Calculated properties

* hexagonal palladium silicide (Pd$_{2}$Si) in P$\bar{6}$2m, solute Ru atoms, element-rich limits at μ$_{i}$ = μ$_{i}$(pure element) or where a vacancy formation energy reaches zero, other compounds neglected: PBEsol on r2SCAN geometries (remark: the same calculation in r2SCAN missed its lab check) equilibrium activation energy of diffusion by Pd vacancies, from its most stable site (Pd-rich) 3.12 eV, equilibrium activation energy of diffusion by Pd vacancies, from its most stable site (Si-rich) 1.97 eV